First-principles data

Q: What does DFT-HSE06 give for As2BRb3 (No. 15) (at 3 GPa)?
A: The theoretical energy gap is 2.4 eV.

Q: What does DFT-PBEsol give for CaGa2O7P2 (No. 155)?
A: The theoretical energy gap is 3.5 eV.

Q: What does MACE-MPA-0 (machine-learned potential) give for BaLa2O3 (No. 164) (remark: without LO-TO splitting)?
A: The ω_max(Γ) is 254 cm-1.

Q: What does DFT-HSE06 give for stannite-type Cu2SiTe4Zn?
A: The unit-cell parameter a is 5.999 Å, the cell parameter along the c axis is 11.97 Å, the crystallographic density D_x is 5.636 g/cm^3, the mean nearest-neighbor separation is 2.570 Å and the average distance between Cu and its 4 nearest neighbours is 2.577 Å.
In the lab, Cu2SiTe4Zn (I-42m) shows a = 5.972, c = 11.797 Å (stannite, 300 K) and a density of 5.77 g/cm³ (stannite, 300 K, X-ray).

Q: What does HSE06+D3 give for BiBr2H (No. 194) (on the lattice of YHBr2) (remark: without LO-TO splitting)?
A: The ω_max(Γ) is 790 cm-1.

Q: What does DFT-PBEsol give for CGeSi2 (No. 186) (-0.75% biaxial strain in the (0001) plane)?
A: The resistivity ρ at 300 K is 43 μΩ-cm.

Task: estimate the DFT-HSE06 result for Ge2NbTiY2 (No. 115).
Answer: S-wave velocity of the polycrystalline material 3.196 km/s and Θ_D (elastic) 382.8 K

Q: What does DD-r2SCANH give for Ba2Li2S5Zr (No. 12)?
A: The theoretical energy gap is 2.4 eV.

Q: What does DFT-PBEsol give for BrCl5Cs2Pb2 (No. 8)?
A: The theoretical energy gap is 3.0 eV.

Task: estimate the DFT-r2SCAN result for GaIn2P2Sb (No. 119).
Answer: theoretical energy gap 0.4 eV

Q: What does DFT-PBEsol give for CSn7 (No. 38) (remark: without LO-TO splitting)?
A: The ω_max(Γ) is 455 cm-1.

Task: estimate the DFT-r2SCAN result for As2BaHf (No. 166).
Answer: E_f -1.3 eV per atom

Q: What does vdW-DF3-opt2 give for GeIn2PbTe2 (No. 8) (+2% biaxial strain in the (001) plane)?
A: The total energy per atom referenced to zero strain is 4.369 meV per atom and the mean in-plane stress σ_∥ (positive = tensile) is 1.122 GPa.

Task: estimate the MS1 result for Al2AsGa2N3 (No. 35).
Answer: E_f -0.5 eV per atom

Task: estimate the DFT-PBEsol result for FrLuS2 (No. 194).
Answer: CBM effective mass 0.42 mₑ

Task: estimate the DFT-PBEsol result for Ti5Te (Cmmm) (at 16 GPa) (remark: without LO-TO splitting).
Answer: ω_max(Γ) 306 cm-1

Q: What does DFT (LDA) give for AlAs2Ga3Sb2 (No. 25) (remark: doubtful: it includes the strain energy of another functional's geometry)?
A: The E_f is -0.2 eV per atom.

Task: estimate the DFT-PBEsol result for ordered Ga0.5Al0.5N (No. 166) (at 4.5 GPa).
Answer: volume 9 Å3/atom

Task: estimate the WC result for AgCoP (F-43m) (on the lattice of RhCoP).
Answer: net spin moment 0.0 μ_B/atom

Task: estimate the DFT-PBEsol result for BaHfP2 (No. 166) (remark: without LO-TO splitting).
Answer: ω_max(Γ) 317 cm-1

Q: What does DFT-r2SCAN give for CSi3Sn4 (No. 156)?
A: The lowest optical phonon frequency at Γ (imaginary shown as negative) is 47.02 cm-1.

Q: What does DFT-HSE06 give for Ag3BiSe4 (P-43m)?
A: The ν_H is 0.381, the polycrystalline P-wave velocity is 3.076 km/s, the S-wave velocity of the polycrystalline material is 1.347 km/s and the Θ_D (elastic) is 148.1 K.

Task: estimate the MACE-MPA-0 (machine-learned potential) result for O12PbSr4Zr3 (No. 229).
Answer: VRH shear modulus G 77.79 GPa, aggregate Young's modulus Y (VRH) 197.5 GPa, elastic tensor component C11 280.8 GPa, elastic tensor component C12 73.72 GPa, elastic tensor component C44 64.15 GPa and ν_H 0.269

Task: estimate the PET-OMat-S (machine-learned potential) result for NiPdTi4 (No. 65).
Answer: volume 15 Å3/atom